{"compound": "Ag3Sn2Si3P6", "space_group": "I-43m", "system": "Ge on P's site, in the growth that favours it most", "method": "r2SCAN with HSE06 band edges", "formation energy with the Fermi level at midgap [eV]": -0.08}
{"compound": "zinc arsenate (Zn3(AsO4)2)", "space_group": "P2_1/c, No. 14", "system": "Va_O, crystallographic site 4e at (0.28, 0.64, 0.47), synthesis conditions most favoring the defect", "method": "r2SCAN with HSE06 band edges", "remark": "further charges may be stable", "formation energy with the Fermi level at midgap [eV]": 0.92}
{"compound": "ThCuTlSe3", "space_group": "Cmcm, No. 63", "system": "Sm_Th, at the chemical potential limit most favorable to the defect", "method": "r2SCAN+rVV10 with HSE06 band edges", "formation energy with the Fermi level at midgap [eV]": -0.31}
{"compound": "potassium orthostannate (K4SnO4)", "space_group": "P-1, No. 2", "system": "F_O, Wyckoff position 2i (0.03, 0.8, 0.88), at the chemical potential limit that most favours the defect", "method": "r2SCAN with HSE06 band edges", "remark": "further charges may be stable", "formation energy with the Fermi level at midgap [eV]": 0.43}